Computed values

Formula  Case  Theory  Remark  E_b (positive = bound) vs. 3 isolated interstitial H atoms 4.1 Å into a-SiO₂, E_F at the CBM of a-InGaZnO₄ [eV]
Si vacancy containing 3 extra H near the interface of an amorphous SiO₂ film on amorphous InGaZnO₄  1.8 Å into the amorphous SiO2 from interface 1  HSE06 hybrid DFT  one site in one model; includes a wider rearrangement of the stack; an unsure charge correction; not checked against measurements  6.24